First-principles data

| Formula | System | Theory | Remark | Result |
|---|---|---|---|---|
| Pt in place of Ni at the interface of NiAl(001) on GaAs(001) | 1.56×10¹⁴ per cm² | r²SCAN | an idealized interface; this method failed its lab check on Si and Ge | dopant energy on the Ni lattice site in the second NiAl atomic layer from the interface, relative to the primary interface site 0.00 eV; energy difference ΔE (Ni site in the bulk-like region of NiAl minus main interfacial site) 0.13 eV |
| AuGa on diamond(111) | - | r²SCAN with HSE06 band edges | this method failed its lab check | electron injection barrier 4.31 eV; hole injection barrier 0.99 eV |
| GaN channel with an a-Al0.8Ti0.2O1.6 dielectric | - | r²SCAN with hybrid band edges | a learned potential made the glass | VBO (hole barrier) 1.333 eV |
| Pnma MoO3(100) on F-43m BeSe(110) | - | r²SCAN+rVV10 | - | work of separation (WoS) 0.52 J/m²; minimum atom–atom distance between film and substrate 1.61 Å; interface dipole barrier 0.59 eV |
| AlN(11-20) (P63mc)/Bi2MoO6(120) (Pca21) | - | r²SCAN+rVV10 with HSE06 band edges | - | valence band offset ΔEv (positive if lower in Bi2MoO6) 0.90 eV; conduction band offset ΔEc (positive if lower in Bi2MoO6) 3.50 eV |
| Mg(10-10) (P63/mmc) on top of GaN(10-10) (P63mc) | - | r²SCAN+rVV10 | this method failed a lab check: work of separation | work of separation (WoS) 2.20 J/m² |
| TiN(110) (rock salt type)–Rh(111) interface | - | r²SCAN+rVV10 | - | interfacial cleavage energy 4.17 J/m²; adhesion work (no more than twice the surface energy of the metal) 4.17 J/m²; θc 56 °; interfacial distance 2.03 Å |
| NbN(100)/1L GaSe | - | r²SCAN+rVV10 | - | work of separation without relaxation 0.862 J/m²; interlayer distance 2.776 Å; WF of the contact 3.151 eV; vacuum level shift on adding the 2D layer 0.551 eV |
| Co(0001) on Si3N4(0001) (α-silicon nitride structure) | - | r²SCAN+rVV10 | this method failed its lab check | interfacial cleavage energy 2.53 J/m²; adhesion work (no more than twice the surface energy of the metal) 2.53 J/m²; θc 90 ° |
| Y3Si5/AlGaAs2(001) | - | r²SCAN with HSE06 band edges | this method failed a lab check: a barrier's change between two contacts on one III–V crystal; this method failed a lab check: a barrier's change between two nitrides or other such compounds on Si or Ge | electron injection barrier 0.60 eV; hole injection barrier 1.14 eV |
| PdGa/SiGe(110) | - | r²SCAN with HSE06 band edges | this method failed its lab check | electron injection barrier 0.80 eV; hole injection barrier 0.23 eV |
| ZnO(11−20) (wurtzite type)–Re(0001) interface | - | r²SCAN+rVV10 | the interface didn't stay intact; this method failed a lab check: a work of adhesion's change between two substrates | interfacial cleavage energy 1.95 J/m²; adhesion work (no more than twice the surface energy of the metal) 1.95 J/m²; θc 113 ° |
| B(10-11) (R-3m) on top of CdSe(10-10) (P63mc) | - | r²SCAN+rVV10 | - | work of separation (WoS) 1.95 J/m²; minimum atom–atom distance between film and substrate 2.16 Å; interface dipole barrier 0.24 eV |
| Cr2AlC(0001) (P63/mmc) on top of SrZrN2(10-14) (R-3m) | - | r²SCAN+rVV10 | - | minimum atom–atom distance between film and substrate 1.98 Å; interface dipole barrier 2.60 eV |
| S_Si at the PtSi(110)/Si(111) interface | 0.65×10¹⁴ per cm² | r²SCAN | another sort of site lies lower; an idealized interface; this method failed its lab check | solute segregation energy ΔE_seg referenced to a bulk-like site in Si -2.05 eV; ΔE_seg (PtSi bulk → interface) -2.47 eV; ΔφBn, doped minus clean interface -0.06 eV |
| ZrSiSe/1L WSSe (Se side down) | - | r²SCAN+rVV10 with HSE06 band edges | this method failed a lab check: a barrier's change between two contacts, against spectra | electron injection barrier 1.624 eV; hole injection barrier 0.306 eV |
| Ba3Re/a-ZrO2 gate stack | - | r²SCAN with HSE06 band edges | a learned potential made the glass; doubtful | hole injection barrier 4.344 eV |
| MgCu2(110) (Fd-3m) on MgNb2O6(010) (Pbcn) | - | r²SCAN+rVV10 with HSE06 band edges | this method failed a lab check: a barrier's change between two metals on one substrate | electron injection barrier 0.87 eV; hole injection barrier 4.31 eV |
| I41/amd YSi2(001) on F-43m CdS(110) | - | r²SCAN+rVV10 with HSE06 band edges | this method failed a lab check: a barrier's change between two metals on one substrate | electron injection barrier 0.12 eV; hole injection barrier 1.99 eV |
| GaAs/In0.0625Al0.9375As0.625P0.375 interface on a (001) GaAs substrate | - | HSE06+SOC | - | conduction band offset ΔEc (positive if lower in GaAs) 0.002 eV; valence band offset ΔEv (positive if lower in In0.0625Al0.9375As0.625P0.375) 0.674 eV; computed band gap Eg of GaAs 1.304 eV; computed band gap Eg of In0.0625Al0.9375As0.625P0.375 1.980 eV |
| Ti5Ge3 on 3C-SiC(001) | - | r²SCAN with HSE06 band edges | this method failed its lab check | electron injection barrier 0.59 eV; hole injection barrier 1.63 eV |
| SrGeO3(10-1) (C2/c) on top of SiO2(110) (I-42d) | - | r²SCAN+rVV10 | - | work of separation (WoS) 1.11 J/m²; minimum atom–atom distance between film and substrate 1.61 Å; interface dipole barrier -0.16 eV |
| BiOCl(001) (P4/nmm) on top of RuO2(110) (P42/mnm) | - | r²SCAN+rVV10 | this method missed its lab check | out-of-plane electronic dielectric constant of the film 4.76 |
| SrF2(110) (fluorite type)–Ir(111) interface | - | r²SCAN+rVV10 | - | interfacial distance 2.22 Å |
| Lu3Si5/Ga2AsSb(001) | - | r²SCAN | - | interface energy per unit area 0.49 J/m² |
| LaScO3/KNb0.75Sb0.25O3 interface on a (001) LaScO3 substrate | - | a dielectric-dependent hybrid+SOC | - | valence band offset ΔEv (positive if lower in KNb0.75Sb0.25O3) 0.091 eV; computed band gap Eg of LaScO3 6.168 eV; computed band gap Eg of KNb0.75Sb0.25O3 3.056 eV |
| Zr2Rh/H-terminated diamond(110) | - | r²SCAN | - | interface energy per unit area 0.81 J/m² |
| monolayer phosphorene on NbSe2 | - | r²SCAN+rVV10 with HSE06 band edges | this method failed a lab check: a barrier's change between two contacts, against spectra | electron injection barrier 1.316 eV; hole injection barrier 0.201 eV |
| NiSi2(111) (Fm-3m) on top of SrGd2O4(101) (Pnma) | - | r²SCAN+rVV10 | - | minimum atom–atom distance between film and substrate 1.68 Å; interface dipole barrier 2.51 eV |
| crystalline W3Lu/a-HfO2 gate stack, with 7 interfacial O atoms per nm² | - | r²SCAN with HSE06 band edges | a learned potential made the glass; doubtful | hole injection barrier 4.21 eV |
| GeBi2Te4 on SnSe2 | - | r²SCAN+rVV10 with HSE06 band edges | this method failed a lab check: barrier for holes | valence band offset ΔEv (positive if lower in GeBi2Te4) -1.002 eV |
| amorphous Al2Hf2O7 on monolayer MoS2 | - | r²SCAN with hybrid band edges | a learned potential made the glass; this method failed its lab check | CBO (Al2Hf2O7 relative to MoS2) 2.344 eV; VBO (hole barrier) 2.21 eV |